Computed values

When Pt(MeCp)Me3 adsorbed on bare Mo(110) (coverage 0.89 per nm², intact) is calculated with rev-vdW-DF2 (remark: partly dissociated, with a bond stretched by over 18%), the shortest bond from adsorbate Pt to surface Mo is 2.67 Å.